Computed values

crystal  theory  remark  nearest surface Cu distance from adsorbate Al [Å]  shortest bond from adsorbate Al to surface Al [Å]  nearest surface Al distance from adsorbate N [Å]  nearest surface Al distance from adsorbate C [Å]  adsorbate Al–N bond length [Å]  longest C–N bond in the adsorbed species [Å]
Al(N(CH3)2)2Cp adsorbed on Al/Cu-terminated η2-CuAl(001) (axes b < c < a)  rev-vdW-DF2  an adsorbate's ring lies on the surface, and has nearly left its metal  2.38  2.82  2.06  2.10  1.99  1.49